- delafossite LaCuO2 in R-3m, In substituting for Cu, 1 in 8: r²SCAN calculated widest gap in the density of states around EF 1.199 eV, calculated ε(lowest unoccupied) − ε(highest occupied) 1.199 eV
- monoclinic K2ZrF6 (potassium hexafluorozirconate) in C2/c, neutral potassium self-interstitial, supercell size: 54 atoms: RS-DDH calculated widest gap in the density of states around EF 6.857 eV, net spin magnetic moment per cell 1 μ_B, largest atomic spin magnetic moment 0.731 μ_B